{"formula": "polar orthorhombic (Pca21) HfO2 with Si on 6.25% of the cation sites", "case": "(111) film at +1% biaxial strain, one quasi-random Hf30Si2O64 cell, uniform polarization reversal with oxygen crossing the cation planes, through Pbcm", "xc": "r2SCAN+rVV10", "remark": "this method missed its lab check; real films switch at far lower fields", "Ec,int from the path's maximum slope, forward direction [MV/cm]": 19.9, "intrinsic Ec from the steepest slope of the path (backward) [MV/cm]": 21.6}
{"formula": "polar orthorhombic (Pca21) Hf0.5Zr0.5O2 with Ce on 6.25% of the cation sites", "case": "(111) film at -3% biaxial strain, one quasi-random Hf15Zr15Ce2O64 cell, uniform polarization reversal with oxygen crossing the cation planes, through Pbcm", "xc": "DFT-LDA", "remark": "the same calculation in r2SCAN+rVV10 missed its lab check; real films switch at far lower fields", "Ec,int from the path's maximum slope, forward direction [MV/cm]": 16.1, "intrinsic Ec from the steepest slope of the path (backward) [MV/cm]": 14.5}
{"formula": "cerium-doped ZrO2 in the polar Pca2_1 phase, Ce on 3.12% of cation sites", "case": "stress-free, one quasi-random Zr31CeO64 cell, uniform polarization reversal with oxygen crossing the cation planes, through Pbcm", "xc": "r2SCAN meta-GGA", "remark": "the same calculation in r2SCAN+rVV10 missed its lab check; real films switch at far lower fields", "Ec,int from the path's maximum slope, forward direction [MV/cm]": 14.3, "intrinsic Ec from the steepest slope of the path (backward) [MV/cm]": 14.3}
{"formula": "Sr-doped polar orthorhombic HfO2 (Pca2₁) with Sr on 3.12% of cation sites and charge-compensating vacancies on 1.56% of O sites", "case": "(111) film at +1% biaxial strain, one quasi-random Hf31SrO63 cell, uniform polarization reversal with oxygen crossing the cation planes, through Pbcm", "xc": "r2SCAN+rVV10", "remark": "this method missed its lab check; real films switch at far lower fields", "Ec,int from the path's maximum slope, forward direction [MV/cm]": 19.9, "intrinsic Ec from the steepest slope of the path (backward) [MV/cm]": 18.0}